Calculated properties

Crystal	Space group	System	Functional	Remark	Result
hydroxylated (-111) surface of monoclinic HfO2 (2.3 terminal OH/nm², 2.3 bridging OH/nm², 2.3 H2O/nm²)	-	C atom (in C2H6In; bonded to 3 H and In; one of 2 alike) of the adsorbed product of the step O-H* + InMe3 → O-InMe2* + CH4, θ = 0.76 nm⁻²	r²SCAN ΔSCF on r²SCAN+rVV10 geometries	its lab check passed, but had no case like this; the product may have lower forms	BE(C 1s) relative to E_vac of the surface prior to adsorption (single-line experimental calibration) 288.75 eV
lone Co adatom on the Ga-alloyed Cu(111) surface, with Ga in 25% of top-layer sites	-	-	r²SCAN+rVV10	the added element's arrangement is assumed	adatom–Cu bond length (shortest) at the lowest-barrier diffusion transition state 2.29 angstrom; height h at the TS of the most favorable hop, above the top atom of the clean surface 1.65 angstrom; Bader charge at the saddle point for the most favorable hop 0.18 e; abs(m_s) of the adatom from Hirshfeld partitioning, saddle point of the lowest-barrier hop 2.11 Bohr magnetons
scission of surface-bound SiH2N(CH3)2 into surface-bound N(CH3)2 and SiH2 on the Si/Ti termination of Ti5Si3(0001)	-	-	harmonic transition-state theory on rev-vdW-DF2	this method missed its lab check on barriers; the program warned about an electronic state	log10 of the forward rate constant in s⁻¹ at 200 °C 1.1; log10 of the forward rate constant in s⁻¹ at 300 °C 3.3; log10 of the forward rate constant in s⁻¹ at 400 °C 4.8; lg(k_rev/s⁻¹) at 300 °C, site-normalised, unit coverages 3.6
cubic aluminum phosphide	-	substitutional palladium impurity at the aluminum site (Pd_Al)	HSE06 hybrid DFT	-	full width at half maximum of the emission band at 300 K for electron capture at charge 0 0.26 eV
unsupported 8-cation-layer Hf0.5Zr0.5O2 (011) slab cleaved from the antipolar Pbca phase	-	indices in the a, b, c = 10.0, 5.2, 5.1 Å setting, Hf/Zr alternating plane by plane, after adsorption of 3 H2O per side per 73 Å² cell	r²SCAN+rVV10	not checked against measurements; sensitive to the arrangement of H	size of the vacuum-level shift from one face to the other 0.12 eV; ionisation energy minus that of the adsorbate-free film (taken from the bulk valence band edge, mean of both sides) -0.11 eV
an extra V atom in amorphous Mo2C	-	relaxed from the largest voids, mean over sites	PBEsol on r²SCAN geometries	not checked against measurements; a learned potential made the glass	solution energy with respect to elemental bulk V -0.03 eV
diamond cubic silicon	Fd-3m, no. 227	tellurium-selenium pair (Te_Si–Se_Si), charge 0, atom: Te with 3 Si at 2.57 Å and 1 Se at 3.26 Å, part of the defect	HSE06 ΔSCF on r²SCAN geometries	such values missed their lab check, which had only other elements; one k-point can split like atoms by about 0.3 eV	ΔE_B(Te 3d) relative to Te_Si (q = +2) -1.68 eV
(2×2)-O/Ru(0001), 0.25 ML in hcp hollow sites	-	band of the rock of CH3 bonded to three Ru (the lower in wavenumber of 2 such; one mode per cell) at the reacting site after the step AlMe3 → AlMe2* + Me*, 1.0 nm² surface cell	rev-vdW-DF2	not checked against measurements; the product may have lower forms	absolute IR intensity A per cell (E-field perpendicular to the surface) 0.0 km/mol
In diffusion along the Σ11 (113)[1-10] symmetric tilt grain boundary in fcc Ir	-	-	r2SCAN meta-GGA	this method missed its lab check	energy of substitutional In relative to the lowest-energy In configuration there 0.00 eV; ΔE(In_Ir–V_Ir) vs. the lowest-energy In configuration there 0.58 eV
gas-phase dissociation InCl2(hmds)⁺ → InCl2⁺ + hmds	-	hmds: bis(trimethylsilyl)amido	ωB97M-V//ωB97X-D3(BJ)	not checked against measurements	dissociation energy at 0 K 3.13 eV
substitutional N on the O site near the interface of SiO2 on the polar faces of Al0.25Ga0.75N	-	depth 2.1 Å in a-SiO2 from interface 2 (N-face Al0.25Ga0.75N (000-1) against SiO2), site coordinated by 1 Ga and 1 Si	HSE06 hybrid DFT	one site in one model	net spin moment of the cell at charge 0 1 Bohr magnetons; shortest bond length of the N atom, to Si, charge state 0 1.668 angstrom; IAO atomic charge of N for the defect in charge state 0 -0.70 e; highest Hirshfeld atomic spin density, on N, q = 0 0.76 Bohr magnetons
ferroelectric Pca2_1 ZrO2(001) film sandwiched between Ti-terminated TiN(111) electrodes under short-circuit conditions	-	8 cation planes thick, rock-salt TiN strained to fit the film, abrupt single-domain model, polarization counted from cubic fluorite, with 1/2 O added and 1/2 H added for each outermost cation at its top interface, polarized away from the top interface	HSE06 band edges on the r²SCAN+rVV10 line-up	this method missed its lab check; a band edge is near the Fermi level in r2SCAN+rVV10, so carriers may spill into the film; electrons in the film probably pin an interface's barrier	n-type SBH (polarization away from the interface) 1.22 eV; conduction-band offset from the electrode Fermi level (P toward the interface) 0.63 eV; p-type SBH (polarization away from the interface) 4.34 eV; depth of the valence-band maximum below the electrode Fermi level (P toward the interface) 4.93 eV
(101) surface of α-cristobalite SiO2 with a single-silanol density of 4.9 nm⁻²	-	intact adsorbed Sc(MeCp)3, θ = 0.61 nm⁻²	r²SCAN on r²SCAN+rVV10 geometries	partly dissociated, with a bond stretched by over 18%	change in vacuum level on adsorption (after minus before) -0.12 eV
N2H4* → NH2NH* + H* on Mo(110) precovered with 6.2 I/nm²	-	supercell area of 1.12 nm²	harmonic transition-state theory on optB88-vdW//rev-vdW-DF2	the same calculation in rev-vdW-DF2 missed its lab check on clean surfaces' barriers; any barrier to entering the layer is left out	decadic logarithm of the reactive sticking coefficient at 300 °C in the absence of blocking by the layer -0.7
gas-phase reaction ZnMe(OAc) → ZnMe + OAc	-	-	CCSD(T)//PBE0-D3(BJ)	not checked against measurements; the program warned about an electronic state	enthalpy of bond dissociation at 298 K 463.4 kJ/mol
gaseous ZrCpCl3	-	name: trichloro(cyclopentadienyl)zirconium	binary-encounter-Bethe (BEB) theory on G0W0 levels//ωB97X-D3(BJ)	not checked against measurements	total ionisation cross section σ_ion for 70 eV electrons 25.9 Å²; total ionisation cross section σ_ion for 100 eV electrons 25.0 Å²; total ionisation cross section σ_ion for 200 eV electrons 19.4 Å²; total ionisation cross section σ_ion for 500 eV electrons 11.2 Å²; total ionisation cross section σ_ion for 1000 eV electrons 6.77 Å²
gas-phase dissociative ionization e⁻ + Cr(CO)5(NCMe) → Cr(CO)5⁺ + MeCN + 2 e⁻	-	NCMe: acetonitrile	ωB97M-V//ωB97X-D3(BJ)	not checked against measurements; far from the other functionals; the double hybrid and the other functionals disagree; a ground state's spin is unsure	thermochemical threshold at 0 K 8.66 eV
dissociation of adsorbed H2 into 2 H adatoms on Rh(211) with CH2CHCH2 preadsorbed at 2.8 nm⁻²	-	supercell area of 1.07 nm²	RPBE//rev-vdW-DF2	an adsorbed state may be short-lived; it may split as it lands; the barrier may be too high, as the path starts above the reactants' lowest state	E_a from the adsorbed reactant 0.50 eV
amorphous In-Ga-Zn-O (In:Ga:Zn = 1:1:2)	-	Zn atom (bonded to 4 O at 1.94 to 1.98 Å), defect-free, melt-quenched sample 7	LAK on r²SCAN geometries	such values missed their lab check; a learned potential made the glass	C_Q(⁶⁷Zn) 7.0 MHz
InGaZnO4 in the amorphous phase	-	Zn atom (bonded to 4 O; to 5 O without the defect; 3.46 Å from the defect) at an O vacancy with one H 2.7 Å away (charge -1; as H on metal; the missing O was bonded to 1 In and 2 Zn; the metals nearest to the vacant site are Zn at 1.2 Å, Zn at 1.8 Å, In at 2.3 Å, Ga at 2.9 Å and Ga at 2.9 Å)	LAK on r²SCAN geometries	such values missed their lab check; a learned potential made the glass; metals trap two of the electrons, and in HSE06 such forms are almost never as stable as charge +1; the sign means little, as η is near 1	C_Q(⁶⁷Zn) -26.1 MHz
the reaction Ti(N(CH3)2)2Cl2* → Ti(N(CH3)2)2Cl* + Cl* on Si-terminated C54-TiSi2(111) precovered with 17.6 Ti per nm²	-	1.36 nm² cell	harmonic transition-state theory on rev-vdW-DF2	this method missed its lab check on clean surfaces' barriers; the program warned about an electronic state; an adsorbed state may be short-lived; it may split as it lands; may be too fast, as any rise to the separated fragments isn't counted	log10 of the forward rate constant in s⁻¹ at 200 °C 11.0; log10 of the forward rate constant in s⁻¹ at 300 °C 11.5; log10 of the forward rate constant in s⁻¹ at 400 °C 11.8
Ti3AlC(001)–amorphous HfO2–Ti3AlC(001) junction	-	O atom (bonded to 3 Hf at 2.03 to 2.27 Å and 1 La at 2.28 Å; bonded to the added La; 3.4 Å into the amorphous HfO2 from the electrode's outer plane) at La on Hf's site (2.7 Å into the amorphous HfO2 from the electrode's outer plane) in a stack	r2SCAN meta-GGA	one small model of the interface; the stack's own moments are left out	ground-state Bader charge of O -1.35 e; number of extra electrons on the core-ionised atom in bands within approximately 1 eV of the Fermi level 0.00
amorphous Ga-Zn-O with Ga:Zn = 1:2	-	O atom (bonded to 2 Ga and 1 Zn; 3.94 Å from the defect) at an O vacancy (charge +2; the missing O was bonded to 1 Ga and 3 Zn; nearest metals Zn at 2.3 Å, Zn at 2.8 Å, Zn at 3.3 Å, Zn at 3.3 Å and Zn at 3.6 Å)	HSE06 on r²SCAN geometries	such values missed their lab check; a learned potential made the glass; includes a lasting rearrangement of the glass	¹⁷O quadrupolar coupling constant C_Q 4.81 MHz
SiO2 on the (0001) and (000-1) surfaces of 4H-SiC	-	added N atom (bonded to 3 Si at 1.77 to 1.78 Å; 0.9 Å into the 4H-SiC from the interface at the C face (000-1) of 4H-SiC) at a C dangling bond (backed by three Si) with N in place of the C (charge 0; 0.9 Å into the 4H-SiC from the interface at the C face (000-1) of 4H-SiC) in a stack	HSE06 hybrid DFT	one small model of the interface	q_IAO(N) in the ground state -1.04 e
monoclinic zirconium dioxide	-	yttrium-chlorine pair (Y_Zr–Cl_O), charge -1, spin 1/2, on the O site with 3 Zr at a mean 2.09 Å, about C1 symmetry, nucleus: Y with 6 O at 2.16 to 2.35 Å and 1 Cl at 2.67 Å, part of the defect, 3.65 Å from the atom with the most spin	r²SCAN on HSE06 geometries	hardly checked against measurements for such a metal; the isotropic part lacks core polarization	isotropic hyperfine constant a of yttrium-89 0.35 MHz; anisotropic ⁸⁹Y hyperfine parameter b (A∥ = a + 2b) 0.06 MHz
SiO2 on (001) silicon	-	Si atom (bonded to 3 O at 1.64 to 1.65 Å and 1 Si at 2.36 Å; 1.3 Å from the defect's centre; 1.0 Å into the amorphous SiO2 from the interface) at a regular Si-Si bond with added F (charge -1; 0.3 Å into the amorphous SiO2 from the interface) in a stack	HSE06 ΔSCF	atoms' shifts narrowly missed their lab check; one small model of the interface; the passivant doesn't stay bonded at the defect; the frozen core made Si's shifts 12% too large in test molecules; includes this model's interface dipole	Si 2p CLS vs. the average BE inside defect-free Si 2.33 eV
amorphous In-Zn-O with In:Zn = 5:1	-	In atom (bonded to 6 O at 2.17 to 2.49 Å), defect-free, melt-quenched sample 3	LAK on r²SCAN geometries	such values missed their lab check, which had only other elements; a learned potential made the glass	¹¹⁵In NQCC (C_Q) 201 MHz
β-Si3N4(0001) with 6.0 F and 6.0 NH per nm²	-	band of the N-H stretch of weakly hydrogen-bonded NH bonded to two Si (9 modes per cell), 1.5 nm² surface cell	r²SCAN+rVV10	such values missed their lab check in r2SCAN+rVV10; rough for a hydrogen-bonded group	anharmonic vibrational frequency in the Morse approximation 3376 cm^-1
reaction RuCl2(CO)3* → RuCl(CO)3* + Cl* on Ru/Si-terminated CsCl-type RuSi(110) with 16.5 Ru per nm² preadsorbed	-	supercell area of 0.97 nm²	harmonic transition-state theory on optB88-vdW//rev-vdW-DF2	the same calculation in rev-vdW-DF2 missed its lab check on clean surfaces' barriers; the program warned about an electronic state; no saddle, as the path falls straight to the products; may be too fast, as any rise to the separated fragments isn't counted; further bonds break past the saddle	log10 of the reactive sticking coefficient at 300 °C 0.0
Ni2Al3	P-3m1	Ta migration by the vacancy mechanism, on Ni's site, paired with a vacancy of Ni	r2SCAN meta-GGA	not checked against measurements; may not be converged with the cell's size	binding energy of the solute–vacancy pair (positive values mean binding) 1.48 eV
BN	F-43m	Mg on B's site next to a vacancy of N, charge +1, spin 1/2, about C3v symmetry, nucleus: Mg with 3 N at 1.91 Å, part of the defect, 2.48 Å from the atom with the most spin	PBEsol on HSE06 geometries	-	²⁵Mg quadrupolar coupling constant C_Q 5.85 MHz; integrated spin magnetization in the atom's Voronoi volume 0.143 electrons
La2Si2O7 glass	-	one Ne atom, at one cell's bottleneck, in a ring of 3 La, 2 Si and 5 O atoms, centred 1.39 Å from the nearest atom of the undisturbed glass, closest contact Ne to O 2.40 Å, at the transition state	r²SCAN+rVV10	a learned potential made the glass; bonds of the glass change; the energy may include a settling of the glass; the top is approximate, as no saddle converged	rigid-host harmonic ω_max of the guest 320 cm^-1; 2nd largest harmonic wavenumber of the guest species with the host immobilized 170 cm^-1